Simulation summary

r2SCAN predicts that Ag1 As1 Li1 Sb1 Sn1 in Pmm2 (remark: doubtful: it includes the strain energy of another functional's geometry) has a formation energy referenced to the P4̄m2 phases of LiAgSnSb₂ and LiAgSnAs₂ of 13.08 meV per atom.